Computed values

PBEsol on HSE06 geometries run on monoclinic HfO2, Lu dopant on a Hf site neighboring a Ta dopant on a Hf site (Lu_Hf–Ta_Hf), charge +1, spin 1/2, about C1 symmetry, nucleus: O with 3 Hf at 2.06 to 2.16 Å, 2.65 Å from the atom with the most spin finished: ¹⁷O A_iso = -6.99 MHz, ¹⁷O anisotropic HFCC A_aniso (A∥ = A_iso + 2A_aniso) = -14.0 MHz, local spin population from Voronoi analysis = 0.090 electrons
optB88-vdW//rev-vdW-DF2 run on SiCl3I* → SiCl3* + I* on Si/Ti-terminated Ti5Si3(0001) (remark: the same calculation in rev-vdW-DF2 missed its lab check; the program warned about an electronic state; it probably has a faster way to split) finished: E_a from the adsorbed reactant = 0.26 eV, E_TS − E(gas-phase reactant) = -2.35 eV
rev-vdW-DF2 run on pristine Ni(111), ordered monolayer of the carboxylic acid C3H6O2 (R-COOH → RCOO* + ½ H2, R = ethyl) (remark: this kind of calculation missed its lab check) finished: energetically most favorable coverage on a per-molecule basis (out of 3.85, 4.81 and 5.5) = 4.81 molecules/nm²
r2SCAN on HSE06 geometries run on monoclinic Ga2O3, W dopant on a Ga site (W_Ga), charge +1, spin 1, on the Ga site with 6 O at a mean 2.00 Å, about C1 symmetry, nucleus: Ga with 4 O at 1.83 to 1.85 Å, 3.38 Å from the atom with the most spin (remark: the isotropic part lacks core polarization; in a test radical the isotropic part was over 25% off the all-electron value) finished: Fermi contact term for ⁶⁹Ga = 44.3 MHz, anisotropic part (A∥ − a_iso)/2 of the ⁶⁹Ga hyperfine interaction = 1.45 MHz